{"formula": "Zr3Ni4Ge2Si2", "sg": "Immm", "case": "+1% biaxial strain in the (010) plane", "xc": "LDA", "electronic density of states near the Fermi level (within about 0.4 eV) [states/eV per atom]": 0.422}
{"formula": "tetragonal Na₂InH₅", "sg": "P4/mmm", "xc": "N12", "remark": "doubtful: the cell is unstable against strain in DFT", "second-order elastic constant C11 [GPa]": 36.41, "second-order elastic constant C12 [GPa]": 0.77, "second-order elastic constant C13 [GPa]": 9.06, "second-order elastic constant C33 [GPa]": 77.42, "second-order elastic constant C44 [GPa]": -7.09}
{"formula": "tetragonal Cs₂VBr₄I₂", "sg": "I4/mmm", "xc": "r²SCAN", "mean atomic volume [Å³ per atom]": 37.4}
{"formula": "orthorhombic ordered ZnS₀.₅Se₀.₂₅Te₀.₂₅", "sg": "Ama2", "xc": "r²SCAN", "ΔH_f [eV/atom]": -0.79}
{"formula": "tetragonal LiLa₂AuO₂Se₂", "sg": "P4̄m2", "xc": "HSE06", "computed E_gap [eV]": 2.16}
{"formula": "rhombohedral Mo₃Se₄", "sg": "R3̄m", "xc": "r2SCAN+rVV10", "remark": "not the ground state", "incompressibility [GPa]": 55}
{"formula": "orthorhombic LuGaO₃", "sg": "Imma", "xc": "PBEsol", "min. optical phonon freq. at Γ (imag. as negative) [cm-1]": -106.4, "average high-frequency dielectric constant": 4.584, "static refractive index n(0) averaged over directions": 2.141}
{"formula": "rhombohedral Ta₃Ti₅", "sg": "R32", "case": "with the lattice vectors of Ta₃W₅", "xc": "PBEsol", "electronic density of states near the Fermi level (within about 0.2 eV) [states/eV per atom]": 1.421}
{"formula": "PbFe2Cl6", "sg": "P-31m", "case": "on the lattice of PbMn2Cl6", "xc": "PBEsol+SOC", "net spin moment [μ_B/atom]": 0.89}
{"formula": "Mn6FeInO2", "sg": "Fm-3m", "xc": "SCAN", "computed E_gap [eV]": 0.00}
{"formula": "orthorhombic SrCaIrPtSn₄", "sg": "Amm2", "case": "biaxially strained by +1% in the (001) plane", "xc": "BEEF-vdW", "computed E_gap [eV]": 0.00}
{"formula": "orthorhombic ordered WSi₁.₅Ge₀.₅", "sg": "Amm2", "xc": "PBEsol", "electronic density of states near the Fermi level (within about 0.2 eV) [states/eV per atom]": 0.115}